Computed values

| formula | symmetry | functional | bulk modulus K [GPa] |
|---|---|---|---|
| ordered MoS1.25Se0.25Te0.5 | Cm | MACE-MPA-0+D3(BJ) (machine-learned potential) | 56 |
| ordered Mg3As1.5P0.5 | R-3m | PBEsol | 54 |
| NiPdCo | P-3m1 | PET-OMat-S (machine-learned potential) | 181 |
| TaAsP | C2/m | MACE-MPA-0 (machine-learned potential) | 170 |
| ordered In0.5Ga0.5S | P6_3mc | PET-MAD-S 1.6+D3(BJ) (machine-learned potential) | 35 |
| ordered Sn0.5Si0.25Ge0.25O2 | Imm2 | MACE-MPA-0 (machine-learned potential) | 191 |
| KRb3Hg2O4 | Amm2 | PBE | 24 |
| Zn3Si2GeP6 | P31m | SevenNet-l3i5 (machine-learned potential) | 60 |
| ordered TaAs0.75P0.25 | C2 | PET-MAD-S 1.6 (machine-learned potential) | 162 |
| Al2GaYO6 | R3 | PBE | 176 |
| Pb2MoWO8 | I-4 | r2SCAN | 76 |
| MoTiN2 | P-6m2 | SevenNet-l3i5 (machine-learned potential) | 272 |